Calculated properties

With PBEsol+DMFT, we obtain for tetragonal CaNbNO₂ (space group I4cm) a largest persistent d-electron local moment in the paramagnet of 0.000 μB and a maximum short-time (τ = 0) d-shell moment of 1.455 μB.